DFT results

formula & system & theory & remark & ¹⁷O QCC (C_Q) [MHz] \\
\hline
amorphous indium gallium zinc oxide with an atomic ratio of In:Ga:Zn = 4:1:1 & O atom (bonded to 3 In and 1 Zn; 3.85 Å from the defect) at an O vacancy holding one H (charge -1; as H on metal; the missing O was bonded to 1 In and 2 Ga; nearest metals Zn at 1.7 Å, In at 1.8 Å, In at 2.3 Å, In at 2.4 Å and Ga at 3.5 Å) & HSE06 on r2SCAN geometries & such values missed their lab check; a learned potential made the glass; metals trap two of the electrons, and in HSE06 such forms are almost never as stable as charge +1 & -2.37 \\
amorphous InGaZnO4 cooled from the melt at 3 K/ps & O atom (bonded to 1 Ga and 2 Zn at 1.81 to 2.04 Å), undefected host, quenched structure no. 5 & HSE06 on r2SCAN geometries & such values missed their lab check; a learned potential made the glass & 4.51 \\